Calculated properties

Q: What does r²SCAN+rVV10 give for Hf2ZrPtSe7Te in Pm (remark: doubtful: it includes the strain energy of another functional's geometry)?
A: The energy of mixing ΔE_mix (reference states: Hf2Zr2Se7Te and Hf2Pt2Se7Te, both in space group Pm) is 25.39 meV/atom.